Calculated properties

When an ordered monolayer of the alkyne C14H26 (R-C≡CH → RCC* + ½ H2, R = dodecyl) on bare TiN(100) (4.48 molecules per nm², 2 per cell) is calculated with rev-vdW-DF2, the number of gauche defects in the chains is 0 per cell, the average number of bonds anchoring the adsorbate to the surface is 1 per molecule and the average C–Ti bond length (molecule–surface) is 2.07 Å. We ran rev-vdW-DF2 on an ordered monolayer of the carboxylic acid C7H5F9O2 (R-COOH → RCOO* + ½ H2, R = 1H,1H,2H,2H-perfluorohexyl) on clean Cu(111) (Γ = 3.04 molecules nm⁻², 1/cell) and found that its number of gauche defects in the chains is 0 per cell, its average number of bonds anchoring the adsorbate to the surface is 2 per molecule and its average O–Cu bond length (molecule–surface) is 2.00 Å. When an ordered monolayer of the alkene C8H7F9 (Si-H* + R-CH=CH2 → Si-CH2CH2R*, R = 1H,1H,2H,2H-perfluorohexyl) on Si(100)-(2×1), with one H on each dimer atom (2.26 molecules per nm², 2 per cell) is calculated with rev-vdW-DF2, the number of gauche defects in the chains is 0 per cell, the average number of bonds anchoring the adsorbate to the surface is 1 per molecule and the average C–Si bond length (molecule–surface) is 1.91 Å. We ran rev-vdW-DF2 on an ordered monolayer of the thiol C12H26S (R-SH → RS* + H*, R = dodecyl, H* on a surface anion) on clean (0001) facet of α-phase Al₂O₃ (Γ = 2.56 molecules nm⁻², 1/cell) and found that its number of gauche defects in the chains is 0 per cell, its average number of bonds anchoring the adsorbate to the surface is 1 per molecule and its bond distance between the adsorbate S and the surface Al is 2.21 Å.